Relaxed structures from a DFT study of these cases:
- the reaction Mg* + F* + Hacnac(g) → Mg(acnac)* + HF(g) (acnac = 4-iminopent-2-en-2-olate) at a top Mg atom (originally bonded to 5 F) on MgF2(110)
- the reaction Mg(acnac)* + F* → Mg vacancy + MgF(acnac)(g) (acnac = 4-iminopent-2-en-2-olate) at a top Mg atom (originally bonded to 5 F) on MgF2(110)
- the reaction Mg* + 2 F* → Mg vacancy + MgF2(g) at a top Mg atom (originally bonded to 5 F) on MgF2(110)
- the reaction Mg* + 2 F* + Hacnac(g) → Mg vacancy + MgF(acnac)(g) + HF(g) (acnac = 4-iminopent-2-en-2-olate) at a top Mg atom (originally bonded to 5 F) on MgF2(110)
- the vacancy left by removing a top Mg atom (originally bonded to 5 F) and 2 F on MgF2(110)
- the etch reaction MgF2(s) + Hacnac(g) → MgF(acnac)(g) + HF(g) (acnac = 4-iminopent-2-en-2-olate) of bulk MgF2 (P42/mnm)
- a top Mg atom (originally bonded to 5 F) carrying 1 acnac (the surface has 1 F fewer; acnac = 4-iminopent-2-en-2-olate) on MgF2(110)

They can include metastable forms and reference structures, such as a clean host or a free molecule. Learned potentials proposed many of the starting structures, and made any amorphous part.

A slab (C5F95H8Mg48NO), relaxed in r2SCAN+rVV10 with the first 40 atoms held:
158
Lattice="13.0206 0 0 6.5103 12.1487 0 0 0 30" pbc="T T F"
F 0.002 -0.001 6
F 6.512 -0.001 6
F 6.512 3.036 6
F 13.023 3.036 6
F 6.512 6.074 6
F 13.022 6.073 6
F 6.512 9.111 6
F 13.022 9.111 6
Mg 6.51 1.518 7.135
Mg 13.02 1.518 7.135
Mg 6.51 4.555 7.135
Mg 13.02 4.555 7.135
Mg 6.51 7.592 7.135
Mg 13.02 7.592 7.135
Mg 6.51 10.629 7.135
Mg 13.02 10.629 7.135
F 2.028 1.517 7.167
F 4.482 1.518 7.162
F 8.538 1.517 7.167
F 10.992 1.518 7.162
F 4.481 4.555 7.162
F 8.538 4.554 7.167
F 10.992 4.554 7.162
F 15.048 4.555 7.167
F 4.481 7.592 7.163
F 8.538 7.591 7.167
F 10.992 7.591 7.162
F 15.048 7.592 7.167
F 8.538 10.629 7.167
F 10.992 10.629 7.162
F 15.048 10.629 7.167
F 17.503 10.629 7.162
Mg 3.255 -0.001 7.346
Mg 9.765 -0.001 7.346
Mg 3.255 3.036 7.346
Mg 9.765 3.036 7.346
Mg 3.255 6.074 7.346
Mg 9.765 6.073 7.346
Mg 9.765 9.11 7.346
Mg 16.275 9.111 7.346
F 6.51 0.002 8.548
F 13.017 -0.001 8.55
F 6.51 6.071 8.548
F 13.017 6.073 8.55
F 6.504 9.11 8.549
F 13.014 9.112 8.549
F 6.507 3.036 8.554
F 13.015 3.036 8.552
F 3.263 0.016 9.259
F 9.766 0 9.259
F 3.267 3.036 9.275
F 9.766 3.036 9.258
F 3.263 6.057 9.259
F 9.766 6.072 9.259
F 9.772 9.103 9.254
F 16.283 9.118 9.254
F 1.295 1.521 10.545
F 7.812 1.52 10.533
Mg 9.768 1.518 10.527
F 11.72 1.514 10.532
Mg 6.511 3.036 10.533
Mg 13.021 3.036 10.536
F 7.812 4.553 10.533
Mg 9.768 4.555 10.527
F 11.72 4.558 10.532
F 14.315 4.552 10.545
Mg 6.516 6.08 10.523
Mg 13.026 6.074 10.531
F 5.215 7.595 10.532
F 7.813 7.598 10.519
Mg 9.767 7.589 10.532
F 11.721 7.59 10.537
F 14.316 7.599 10.519
Mg 16.275 7.596 10.509
Mg 6.509 9.112 10.534
Mg 13.019 9.109 10.534
F 7.806 10.622 10.519
Mg 9.765 10.625 10.509
F 11.725 10.627 10.533
F 14.324 10.623 10.52
Mg 16.278 10.632 10.532
F 18.231 10.631 10.538
Mg 6.516 12.147 10.532
Mg 13.026 12.141 10.523
Mg 3.257 1.53 10.582
F 5.225 1.514 10.566
Mg 3.257 4.542 10.582
F 5.225 4.558 10.566
F 9.757 0.006 11.813
F 9.765 3.036 11.807
F 9.757 6.066 11.813
F 16.252 6.117 11.781
F 9.766 9.107 11.802
F 16.276 9.114 11.801
F 9.742 12.105 11.781
F 3.27 3.036 11.861
F 6.579 3.036 12.543
F 12.961 3.036 12.521
F 6.58 6.108 12.506
F 13.004 6.087 12.516
F 6.515 9.11 12.525
F 13.025 9.111 12.525
F 13.089 12.114 12.506
F 19.516 12.134 12.516
Mg 9.765 0.003 13.721
F 4.527 1.419 13.71
Mg 9.794 3.036 13.71
F 4.527 4.653 13.707
Mg 9.764 6.07 13.722
Mg 16.255 6.08 13.685
Mg 9.777 9.11 13.711
Mg 16.287 9.111 13.711
Mg 9.744 12.141 13.685
F 2.024 1.492 13.813
F 15.043 4.581 13.811
Mg 6.493 1.484 13.856
F 8.536 1.541 13.943
F 10.999 1.516 13.929
Mg 13.054 1.519 13.914
Mg 3.358 3.036 13.878
F 8.535 4.531 13.945
Mg 6.493 4.589 13.857
F 10.999 4.557 13.929
Mg 13.053 4.554 13.912
F 4.488 7.592 13.903
Mg 6.515 7.597 13.94
F 8.547 7.593 13.928
F 10.996 7.585 13.908
Mg 13.024 7.59 13.936
F 15.047 7.611 13.91
Mg 6.513 10.632 13.936
F 8.537 10.61 13.91
F 10.999 10.629 13.904
Mg 13.026 10.624 13.941
F 15.057 10.628 13.928
F 17.506 10.635 13.907
F 0.01 0.007 15.072
F 6.544 0.019 15.069
O 6.205 3.034 15.127
F 13.089 3.037 15.08
F 6.543 6.054 15.069
F 13.032 6.065 15.072
F 6.5 9.113 15.082
F 13.011 9.109 15.082
N 3.196 3.046 15.943
H 2.186 3.052 16.099
C 6.289 3.03 16.434
H 8.198 2.117 16.601
H 8.225 3.89 16.596
C 7.69 3.012 16.972
C 3.813 3.048 17.089
C 5.233 3.038 17.305
H 7.729 3.015 18.058
H 1.937 3.085 18.159
H 5.513 3.037 18.35
C 3.006 3.06 18.362
H 3.234 2.172 18.957
H 3.274 3.926 18.97

A molecule (C5FH8MgNO), relaxed in r2SCAN+rVV10:
17
C5FH8MgNO
Mg 1.964 1.482 -0.832
F 3.189 2.602 -1.425
O 1.955 -0.281 -0.114
C 0.936 -0.956 0.275
C 1.236 -2.329 0.801
C -0.38 -0.504 0.236
C -0.826 0.755 -0.223
C -2.306 1.01 -0.136
N -0.03 1.697 -0.696
H 1.755 -2.902 0.03
H 1.923 -2.245 1.645
H 0.343 -2.865 1.113
H -1.142 -1.181 0.596
H -2.866 0.181 -0.569
H -2.607 1.087 0.911
H -2.588 1.931 -0.645
H -0.557 2.517 -0.969
